Simulation summary

Crystal	Case	Functional	Remark	Lower bound on the base-10 logarithm of the uptake rate on Cu(111) relative to Ta2O5 at 250 °C	Lower bound on the base-10 logarithm of the uptake rate on Cu(111) relative to Ta2O5 at 350 °C
clean Cu(111) compared with amorphous Ta2O5 with an OH density of 4.7 nm⁻²	initial uptake of (cyclopentadienyl)trimethoxohafnium with no inhibitor, precursor supplied at 10 Pa	transition-state theory on r2SCAN+rVV10 (no better than guessing on published processes)	this method missed its lab check on sticking probabilities; first steps on ideal surfaces, not a film's selectivity; one patch of a glass that a learned potential made; the limits are for a further step that takes 1 s or no time; the slab has a lower form; this approach missed its lab check on selectivity	-2.5	-4.4